First-principles data

Compound	Theory	Remark	Migration barrier of the pair of substitutional Nb and a vacancy on Ir sites (along [001]) [eV]	Migration barrier of the Nb interstitial or interstitialcy (along [001]) [eV]	Migration barrier of the Nb interstitial or interstitialcy (along [1-20]) [eV]
Nb diffusion along the Σ5 (210)[001] symmetric tilt grain boundary in fcc Ir	DFT (r2SCAN)	this method missed its lab check	1.91	1.97	2.34